r2SCAN gives ThCrAsN (space group P4/nmm) a volume per atom of 18.6 A^3/atom.
r2SCAN predicts that BaCrO₃ (space group P6₃/mmc) has a volume per atom of 13.7 A^3/atom.